First-principles data

r²SCAN gives beryllium telluride (BeTe) in F-43m (-1.5% uniaxial strain parallel to [110]) a lowest optical phonon at the zone centre (negative if imaginary) of 457.0 cm⁻¹, a mean lattice thermal conductivity at 300 K of 81.51 W/(m K) and a mean lattice thermal conductivity at 300 K with a single isotope of each element of 166.9 W/(m K). r²SCAN gives SrYPt2Zn2 in P-3m1 a lowest optical phonon at the zone centre (negative if imaginary) of 64.35 cm⁻¹. GGA-PBEsol gives PdF2-type magnesium fluoride (under an applied pressure of 2 GPa) a lowest optical phonon at the zone centre (negative if imaginary) of 116.5 cm⁻¹, a mean lattice thermal conductivity at 300 K of 9.812 W/(m K) and a mean lattice thermal conductivity at 300 K with a single isotope of each element of 9.901 W/(m K). In the lab, MgF2 (P42/mnm) at ambient pressure shows a thermal conductivity of 14.6 W/(m K) (329 K). GGA-PBEsol gives YGa3Al2 in P-3m1 a lowest optical phonon at the zone centre (negative if imaginary) of 83.41 cm⁻¹, a resistivity from phonons at 300 K (in the basal plane) of 11.69 μΩ cm, a resistivity from phonons at 300 K (along c) of 23.71 μΩ cm, an electron-phonon coupling constant λ of 0.263 and an electrons' mean free path at 300 K of 17.47 nm. PET-OMAD-S (machine-learned potential) gives Y3Ag3ZrTe8 in R-3m a lowest optical phonon at the zone centre (negative if imaginary) of -40.00 cm⁻¹. HSE gives BaRhCoAs2 in I-4m2 a lowest optical phonon at the zone centre (negative if imaginary) of 90.84 cm⁻¹. PET-OMat-S (machine-learned potential) gives W4C2SiGe in P-6m2 a lowest optical phonon at the zone centre (negative if imaginary) of 55.99 cm⁻¹. HSE06+D3(BJ) gives InAsS3 in C2/m (in the InSbS3 lattice) a lowest optical phonon at the zone centre (negative if imaginary) of -164.4 cm⁻¹. HSE gives La2PdCuGe2 in P-6m2 (+2.4% uniaxial strain parallel to [1-100]) a lowest optical phonon at the zone centre (negative if imaginary) of 25.00 cm⁻¹. MACE-MPA-0 (machine-learned potential) predicts that NaLiCd3O4 in Cm has a lowest optical phonon at the zone centre (negative if imaginary) of 52.17 cm⁻¹. HSE predicts that 6H-silicon carbide in P6_3mc has a lowest optical phonon at the zone centre (negative if imaginary) of 146.4 cm⁻¹. GGA-PBEsol gives ZrPdAg in I4mm a lowest optical phonon at the zone centre (negative if imaginary) of 134.3 cm⁻¹, a resistivity from phonons at 300 K (in the basal plane) of 17.05 μΩ cm, a resistivity from phonons at 300 K (along c) of 19.38 μΩ cm, an electron-phonon coupling constant λ of 0.272 and an electrons' mean free path at 300 K of 9.765 nm. HSE predicts that TaVSn in Imma has a lowest optical phonon at the zone centre (negative if imaginary) of 63.62 cm⁻¹. r²SCAN predicts that C15 Laves phase TaV2 (uniaxial ε_[110] = -3%, ε⊥ = 0) has a lowest optical phonon at the zone centre (negative if imaginary) of 163.6 cm⁻¹. HSE gives Hf2Mn3Ga in R-3m a lowest optical phonon at the zone centre (negative if imaginary) of 119.7 cm⁻¹. optB88-vdW predicts that InSn in P4/mmm has a lowest optical phonon at the zone centre (negative if imaginary) of 22.16 cm⁻¹. PET-OMat-S (machine-learned potential) predicts that MoNi2 in Fd-3m has a lowest optical phonon at the zone centre (negative if imaginary) of 99.33 cm⁻¹. LDA predicts that CuIn in P6_3/mmc (+3% uniaxial strain parallel to [1-100]) has a lowest optical phonon at the zone centre (negative if imaginary) of 111.9 cm⁻¹. HSE gives PbCd2ZnSe4 in Pm a lowest optical phonon at the zone centre (negative if imaginary) of 22.53 cm⁻¹. r²SCAN predicts that SrAl2P2 in R-3m (on the lattice of SrIn2P2) has a lowest optical phonon at the zone centre (negative if imaginary) of 98.59 cm⁻¹. r²SCAN gives CoPt8 in I4/mmm a lowest optical phonon at the zone centre (negative if imaginary) of 92.58 cm⁻¹. r2SCAN+D3(BJ) gives ZnAl2SnO6 in P-3m1 a lowest optical phonon at the zone centre (negative if imaginary) of 54.75 cm⁻¹. PET-OMAD-S (machine-learned potential) predicts that NbRuMo2 in Imm2 has a lowest optical phonon at the zone centre (negative if imaginary) of 108.3 cm⁻¹. LDA gives NiAs-type TiSe in P63/mmc (+2% biaxial strain in the (11-20) plane) a lowest optical phonon at the zone centre (negative if imaginary) of 170.2 cm⁻¹.